Computed values

The reaction Mg-O + H2O → Mg-OH + H-O of one molecule with one Mg-O bond in CaMgSi$_2$O$_6$ with an amorphous structure (at one 2.1 Å bond picked for a low transition state, with the attacked Mg bonded to 4 O, and the leaving O to 1 Si, 1 Mg and 2 Ca at angles of 92°, 97° and 110° to the bond, with the molecule beside it, before it reacts) was studied in r2SCAN+rVV10 (remark: a learned potential made the glass; other bonds change too), where its attacked-Mg Bader charge equals 1.70 e, its Bader charge on the leaving O atom equals -1.56 e, its Bader effective charge of the O atom originating from the molecule equals -1.41 e and its Bader charge on the transferred H atom equals 0.66 e.
Within r2SCAN+rVV10, the reaction Mg-O + H2O → Mg-OH + H-O of one molecule with one Mg-O bond in MgSiO$_3$ with an amorphous structure (at one 1.91 Å bond picked for a low transition state, with the attacked Mg bonded to 5 O, and the leaving O to 1 Si and 2 Mg at angles of 88° and 170° to the bond, in the product) (remark: a learned potential made the glass; other bonds change too; the attacked bond doesn't fully break) is found to have an attacked-Mg Bader charge of 1.72 e, a Bader charge on the leaving O atom of -1.54 e, a Bader effective charge of the O atom originating from the molecule of -1.43 e and a Bader charge on the transferred H atom of 0.67 e.
The reaction Mg-O + H2O → Mg-OH + H-O of one molecule with one Mg-O bond in MgAl$_2$O$_4$ with an amorphous structure (at one 2.14 Å bond picked for a low product, with the attacked Mg bonded to 5 O, and the leaving O to 2 Al and 2 Mg at angles of 106°, 116° and 130° to the bond, in the product) was studied in r2SCAN+rVV10 (remark: a learned potential made the glass; other bonds change too), where its attacked-Mg Bader charge equals 1.68 e, its Bader charge on the leaving O atom equals -1.51 e, its Bader effective charge of the O atom originating from the molecule equals -1.47 e and its Bader charge on the transferred H atom equals 0.62 e.